DFT results

Formula	Space group	Case	Theory	Remark	Result
rhombohedral indium gallium aluminum arsenide InGaAl₃As₅	R3m	-	GGA-PBEsol	-	polycrystalline transverse sound velocity 2.876 km s⁻¹; θ_D from the mean sound velocity 331.1 K
tetragonal NaLiCuPS₄	I-4	(001) in-plane biaxial strain of +0.8%	r²SCAN+D3(BJ)	-	mean atomic volume 19.1 Å³ per atom
rhombohedral yttrium tin sulfide Y₂SnS	R-3m	-	HSEsol	-	DOS near E_F (about ±0.2 eV) 0.572 states/eV per atom; average v_F 4.505 10⁵ m/s; Voigt–Reuss–Hill shear modulus 17.69 GPa; E_VRH 49.29 GPa; single-crystal elastic constant C11 95.45 GPa; single-crystal elastic constant C12 54.14 GPa
La2AgMg	Amm2	-	HSE	doubtful	DOS near E_F (about ±0.2 eV) 0.834 states/eV per atom
HfZrZn	P63/mmc	-	PET-OMat-S (machine-learned potential)	-	bulk modulus 94 GPa
orthorhombic strontium iron cobalt silicide SrFeCoSi₂	F222	-	SevenNet-0 (machine-learned potential)	-	mean atomic volume 16.8 Å³ per atom
monoclinic CuAgN₂C₂O₂	C2/m	-	LDA	-	directional harmonic mean hole mass ⟨1/m_h*⟩⁻¹ 0.919 mₑ; Voigt–Reuss–Hill shear modulus 11.40 GPa; E_VRH 30.35 GPa; max. Γ phonon freq. (computed cell) 2175 cm^-1; Hill-averaged Poisson ratio 0.331
rhombohedral vanadium iron fluoride VFeF₆	R-3	(0001) in-plane biaxial strain of -1%	r²SCAN	doubtful	mean in-plane stress σ_∥ (positive = tensile) -0.332 GPa
Mg2Zn2SeTe3	P-4m2	+2.25% shear strain between [100] and [001]	PET-OMat-S (machine-learned potential)	-	E_strained − E_unstrained 1.043 meV per atom; shear stress σ_s 0.488 GPa
tetragonal zirconium titanium bismuth antimonide Zr₂Ti₂BiSb	I4mm	-	PBEsol+DMFT	-	largest persistent d-electron local moment in the paramagnet 0.302 μB; maximum instantaneous local moment of a d shell 1.683 μB; quasi-particle mass in units of the bare band mass 1.266
ZnCdHg2Te4	P-42m	-	GGA-PBEsol	-	bulk modulus 43 GPa
cubic CoPSe	P2₁3	-	GGA-PBEsol	-	mean atomic volume 14.0 Å³ per atom